Calculated properties

GGA-PBEsol gives a neutral Ta-on-Ru antisite in TaRu2Pt in P4/mmm (32-atom cell) a density of states within about 0.4 eV of the Fermi level of 0.739 states/eV per atom.
r²SCAN gives a neutral C self-interstitial in Ti₂CGe in R3̄m, No. 166 (simulation box of 28 atoms) a density of states within about 0.4 eV of the Fermi level of 0.490 states/eV per atom.